{"formula": "ordered Ge0.75Si0.25", "sg": "R3m, #160", "case": "indium replacing germanium (next to 4 Ge), 1 of 21 replaced", "xc": "PBEsol", "a [angstrom]": 3.982, "lattice parameter c [angstrom]": 19.66, "average nearest-neighbor distance at the 4-coordinate dopant site [angstrom]": 2.568, "lattice volume change on a per-atom basis [%]": 1.483}
{"formula": "ZnSiAsSb", "sg": "R3m", "xc": "PBEsol", "a [angstrom]": 4.099, "lattice parameter c [angstrom]": 20.04}
{"formula": "ordered Mo0.25W0.75S2", "sg": "Imm2, #44", "xc": "PBE+D3(BJ)", "a [angstrom]": 3.153, "length of lattice vector b [angstrom]": 24.25, "lattice parameter c [angstrom]": 5.462}
{"formula": "Al4TeSeS2", "sg": "P3m1", "xc": "PBE+D3(BJ)", "a [angstrom]": 7.455, "lattice parameter c [angstrom]": 16.14}
{"formula": "TaSiC2", "sg": "P3m1, #156", "case": "vanadium replacing silicon (site 3 of 3), 1 of 9 replaced", "xc": "PBEsol", "a [angstrom]": 3.237, "lattice parameter c [angstrom]": 16.14, "average nearest-neighbor distance at the 4-coordinate dopant site [angstrom]": 2.003, "lattice volume change on a per-atom basis [%]": 0.301}
{"formula": "ordered Sc0.6Al0.4N", "sg": "C2/m, #12", "xc": "PBEsol", "a [angstrom]": 10.14, "length of lattice vector b [angstrom]": 3.062, "lattice parameter c [angstrom]": 7.473, "crystal density [g/cm^3]": 4.260, "average nearest-neighbor distance [angstrom]": 2.102, "β (conventional cell) [deg]": 119.6}
{"formula": "SnPS3", "case": "bismuth replacing tin in a sheet, 1 of 6 replaced", "xc": "PBE", "a [angstrom]": 6.707, "thickness excluding van der Waals radii [angstrom]": 3.448, "average nearest-neighbor distance at the 6-coordinate dopant site [angstrom]": 2.901, "per-atom area change ΔA/A_0 [%]": 1.493}
{"formula": "CsCl-type AgLi", "xc": "PBEsol", "a [angstrom]": 3.107, "crystal density [g/cm^3]": 6.356, "average nearest-neighbor distance [angstrom]": 2.691, "Li–neighbour distance averaged over the 8 closest atoms [angstrom]": 2.691, "experimental value": "a = 3.174 Å (cubic), density = 5.99 g/cm³ (CsCl type)"}
{"formula": "GaIn3Se3S", "case": "nanosheet", "xc": "r²SCAN", "a [angstrom]": 3.911, "length of lattice vector b [angstrom]": 6.808, "average nearest-neighbor distance [angstrom]": 2.543, "thickness excluding van der Waals radii [angstrom]": 5.351, "S–neighbour distance averaged over the 3 closest atoms [angstrom]": 2.465}
{"formula": "MoZrSe4", "sg": "P-6m2, #187", "xc": "r²SCAN+rVV10", "a [angstrom]": 3.499, "lattice parameter c [angstrom]": 13.01}
{"formula": "Pt3Ni5Ge2Si2", "sg": "P3m1", "case": "Zn substituting for Pt (next to 3 Ge, 3 Ni, 3 Pt and 1 Si), 16.7% Zn", "xc": "PBEsol", "a [angstrom]": 3.941, "lattice parameter c [angstrom]": 11.37, "average nearest-neighbor distance at the 10-coordinate dopant site [angstrom]": 2.620, "lattice volume change on a per-atom basis [%]": -1.055}
{"formula": "Fe2PCl", "sg": "P4mm, #99", "xc": "rev-vdW-DF2", "a [angstrom]": 3.439, "lattice parameter c [angstrom]": 5.664, "crystal density [g/cm^3]": 4.416, "average nearest-neighbor distance [angstrom]": 2.313, "average spacing between neighboring layers [angstrom]": 5.664}
{"formula": "ordered K0.2Na0.8Cl", "sg": "C2/m, #12", "case": "cadmium replacing sodium (site 1 of 2), 1 of 12 replaced", "xc": "r²SCAN", "a [angstrom]": 7.048, "length of lattice vector b [angstrom]": 4.070, "lattice parameter c [angstrom]": 16.89, "average nearest-neighbor distance at the 6-coordinate dopant site [angstrom]": 2.964, "lattice volume change on a per-atom basis [%]": 1.927}
{"formula": "ordered Ge0.5Si0.5O2", "sg": "C222_1, #20", "xc": "PBE", "a [angstrom]": 7.180, "length of lattice vector b [angstrom]": 7.189, "lattice parameter c [angstrom]": 7.114, "crystal density [g/cm^3]": 2.979, "average nearest-neighbor distance [angstrom]": 1.655, "shortest interatomic contact [angstrom]": 1.635}
{"formula": "Ru3Pt2", "sg": "I4/mmm, #139", "case": "-0.8% biaxial strain in the (001) plane", "xc": "PBE", "a [angstrom]": 2.698, "lattice parameter c [angstrom]": 19.75}
{"formula": "Ge5Si3", "sg": "R3m", "case": "Al substituting for Si (site 1 of 3), 1 in 12", "xc": "PBEsol", "a [angstrom]": 3.956, "lattice parameter c [angstrom]": 38.88, "average nearest-neighbor distance at the 4-coordinate dopant site [angstrom]": 2.443, "lattice volume change on a per-atom basis [%]": 0.705}
{"formula": "SrCaZr2Al8", "sg": "Cm", "xc": "PBEsol", "a [angstrom]": 9.426, "length of lattice vector b [angstrom]": 5.442, "lattice parameter c [angstrom]": 9.575}
{"formula": "Co5Fe", "sg": "P-6m2, #187", "case": "nickel replacing cobalt (site 3 of 3), 20% Ni doping", "xc": "PBEsol", "a [angstrom]": 2.453, "lattice parameter c [angstrom]": 12.08, "average nearest-neighbor distance at the 12-coordinate dopant site [angstrom]": 2.454, "lattice volume change on a per-atom basis [%]": 0.139}
{"formula": "Al5Ag", "sg": "P2/m, #10", "xc": "LDA", "a [angstrom]": 4.873, "length of lattice vector b [angstrom]": 2.870, "lattice parameter c [angstrom]": 6.795}
{"formula": "ordered Ge0.75Sn0.25", "sg": "C2/m, #12", "xc": "PBEsol", "a [angstrom]": 15.46, "length of lattice vector b [angstrom]": 4.157, "lattice parameter c [angstrom]": 7.207}
{"formula": "ThRu2Ge2", "sg": "I4/mmm", "xc": "r²SCAN", "a [angstrom]": 4.287, "lattice parameter c [angstrom]": 9.920, "crystal density [g/cm^3]": 10.56, "average nearest-neighbor distance [angstrom]": 2.611, "shortest interatomic contact [angstrom]": 2.444}
{"formula": "InSc3YN5", "sg": "I4mm, #107", "case": "magnesium replacing yttrium, 1 of 5 replaced", "xc": "PBEsol", "a [angstrom]": 3.234, "lattice parameter c [angstrom]": 22.90, "average nearest-neighbor distance at the 6-coordinate dopant site [angstrom]": 2.293, "lattice volume change on a per-atom basis [%]": -1.303}
{"formula": "ordered Hg0.8Zn0.2Se", "sg": "Cm, #8", "xc": "PBEsol", "a [angstrom]": 7.394, "length of lattice vector b [angstrom]": 4.269, "lattice parameter c [angstrom]": 17.69}
{"formula": "SnF2 (stannous fluoride)", "sg": "P4_12_12, #92", "xc": "PBE", "a [angstrom]": 5.267, "lattice parameter c [angstrom]": 8.461, "crystal density [g/cm^3]": 4.434, "average nearest-neighbor distance [angstrom]": 2.139, "shortest interatomic contact [angstrom]": 2.139, "experimental value": "SnF2 (monoclinic, C2/c): density = 4.85 g/cm³"}